DFT results

Formula	Symmetry	System	Functional	Remark	Result
FeSi-type CrSi	-	neutral H at an interstitial site, periodic cell with 32 atoms	DFT (PBEsol)	doubtful	net spin moment of the cell 0.003 μB; spin polarisation near the Fermi level 2.78 %
MgZnO$_{2}$ (magnesium zinc oxide)	#156	Mg-site Ag (site 2 of 2), 1 of 8 replaced	DFT (PBEsol)	-	net spin moment of the cell 0.997 μB; largest spin moment on one atom 0.302 μB
MgTiN2	Pnma	V substituting for Ti, 12.5% V	DFT (PBE)	doubtful: the cell isn't fully relaxed	net spin moment of the cell 0.777 μB; largest spin moment on one atom 0.537 μB
Ca$_{4}$Te$_{3}$Se	#221	Se-site Sb, 1 of 4 replaced	DFT (PBE)	doubtful: the moment doesn't fit the electron count, so bands are partly filled on this k-mesh	net spin moment of the cell 0.779 μB; largest spin moment on one atom 0.169 μB
HfTiS$_{4}$ (hafnium titanium sulfide)	#156	Ti-site In, 1 of 4 replaced	rev-vdW-DF2	doubtful	net spin moment of the cell 0.397 μB; largest spin moment on one atom 0.030 μB
Y$_{2}$O$_{3}$ (yttrium oxide)	#167	O-site As, 1 of 18 replaced	DFT (LDA)	-	net spin moment of the cell 1 μB; largest spin moment on one atom 0.449 μB
Na$_{2}$TaNbO$_{6}$ (sodium tantalum niobium oxide)	#146	neutral interstitial Ta, periodic cell with 40 atoms	RPBE	-	net spin moment of the cell 1 μB; largest spin moment on one atom 0.673 μB
Sn$_{2}$PtS$_{6}$ (tin platinum sulfide)	#164	S-site As (site 1 of 3), 1 of 24 replaced	DFT (r2SCAN)	doubtful: the moment doesn't fit the electron count, so bands are partly filled on this k-mesh	net spin moment of the cell 0.778 μB; largest spin moment on one atom 0.142 μB
Ta2Nb3VN6	P3m1	O substituting for N (site 6 of 6), 16.7% O	DFT (PBEsol)	doubtful: the moment doesn't fit the electron count, so bands are partly filled on this k-mesh	net spin moment of the cell 0.756 μB; largest spin moment on one atom 0.652 μB
K$_{2}$MnS$_{2}$ (potassium manganese sulfide)	#72	K-site Ba, 12.5% Ba doping	DFT (PBE)	-	net spin moment of the cell 19 μB; largest spin moment on one atom 4.021 μB
KCrO$_{2}$ (potassium chromium oxide)	#12	neutral K vacancy, periodic cell with 32 atoms	DFT (r2SCAN)	doubtful	net spin moment of the cell 0.040 μB; largest spin moment on one atom 2.353 μB
AlBN$_{2}$	#8	neutral B vacancy (site 2 of 2), (001) biaxial strain ε = -0.5% (indexed on the ordered crystal's axes), 32 atoms per cell	DFT (PBE)	-	net spin moment of the cell 3 μB
rock-salt ScN	-	N-site C, 1 of 16 replaced	DFT (LDA)	doubtful	net spin moment of the cell 0.497 μB; largest spin moment on one atom 0.107 μB
Ga$_{2}$PAs	#156	neutral interstitial As, periodic cell with 36 atoms	PBE+D3(BJ)	doubtful	net spin moment of the cell 0.487 μB; largest spin moment on one atom 0.073 μB
In5GaN4As2	P31m	Si substituting for As, 1 in 6	rSCAN	doubtful: the moment doesn't fit the electron count, so bands are partly filled on this k-mesh	net spin moment of the cell 1.244 μB; largest spin moment on one atom 0.155 μB
hieratite (K$_{2}$SiF$_{6}$)	-	neutral K vacancy, periodic cell with 36 atoms	DFT (LDA)	-	net spin moment of the cell 1 μB; largest spin moment on one atom 0.045 μB
fluorite CaF$_{2}$	-	Ca-site La, 1 of 8 replaced	DFT (PBE)	doubtful	net spin moment of the cell 0.928 μB; largest spin moment on one atom 0.271 μB
α-AgAlO$_{2}$	-	neutral Ag vacancy, periodic cell with 28 atoms	PBEsol+D3(BJ)	-	net spin moment of the cell 0.998 μB; largest spin moment on one atom 0.094 μB
C15 CeAl$_{2}$	-	neutral antisite Ce on the Al sublattice, periodic cell with 24 atoms	DFT (PBEsol)	-	net spin moment of the cell 5.274 μB; largest spin moment on one atom 0.498 μB
Mg2SnSiN4	I-4	Cu substituting for Mg (site 1 of 2), 1 in 8	AM05	doubtful	net spin moment of the cell 0.124 μB; largest spin moment on one atom 0.054 μB
Al$_{3}$GaN$_{4}$ (aluminum gallium nitride)	#221	N-site S (next to 6 Al), 1 of 16 replaced	DFT (LDA)	doubtful	net spin moment of the cell 0.005 μB; largest spin moment on one atom 0.000 μB
Ga$_{5}$P$_{2}$As$_{2}$Sb	#8	Ga-site Fe (next to 3 P and 1 Sb), 1 of 15 replaced	DFT (LDA)	doubtful: the moment doesn't fit the electron count, so bands are partly filled on this k-mesh	net spin moment of the cell 3.978 μB; largest spin moment on one atom 3.154 μB
WMoSe$_{3}$Te	#156	neutral antisite Se on the W sublattice (next to 6 Se), periodic cell with 36 atoms	SCAN	doubtful	net spin moment of the cell 0.122 μB; largest spin moment on one atom 0.060 μB
WMoSeTe3	P3m1	neutral Se vacancy, 24-atom cell	DFT (PBE)	doubtful	net spin moment of the cell 0.222 μB; largest spin moment on one atom 0.097 μB
SnSSe	-	Se-site As in a sheet, 14.3% As doping	DFT (r2SCAN)	-	net spin moment of the cell 0.981 μB; largest spin moment on one atom 0.171 μB
W$_{2}$S$_{3}$Se	#156	Se-site As, 1 of 4 replaced	PBE0	doubtful	net spin moment of the cell 0.500 μB; largest spin moment on one atom 0.094 μB
m-HfO$_{2}$	-	Hf-site Cu, 12.5% Cu doping	PBEsol+U	-	net spin moment of the cell 1.05 μB; largest spin moment on one atom 0.452 μB
GeSi$_{2}$N$_{4}$	#122	Ge-site vanadium, 1 of 4 replaced	DFT (r2SCAN)	-	net spin moment of the cell 1 μB; largest spin moment on one atom 0.985 μB
GeSi3O8	Cmmm	neutral Si vacancy (site 1 of 2), 24-atom cell	optB86b-vdW	doubtful: the moment doesn't fit the electron count, so bands are partly filled on this k-mesh	net spin moment of the cell 3.654 μB; largest spin moment on one atom 0.432 μB
Ge$_{3}$Si	#186	Ge-site P (next to 4 Ge), 1 of 24 replaced	DFT (PBEsol)	doubtful	net spin moment of the cell 0.180 μB; largest spin moment on one atom 0.009 μB
TiSiC$_{2}$	#156	neutral interstitial Ti, periodic cell with 36 atoms	DFT (PBEsol)	doubtful	net spin moment of the cell 0.145 μB; largest spin moment on one atom 0.064 μB
Sn$_{2}$Ge$_{5}$Si	#156	Sn-site In (next to 1 Ge and 3 Si), 25% In doping	DFT (r2SCAN)	doubtful: the smearing may have much effect on the result	net spin moment of the cell 0.195 μB; largest spin moment on one atom 0.026 μB